Calculated properties

| crystal | space group | system | functional | theoretical band gap [eV] |
|---|---|---|---|---|
| C34H16 | P2_1/c | under biaxial strain of -1.5% in the (001) plane | HSE06+D3 | 1.97 |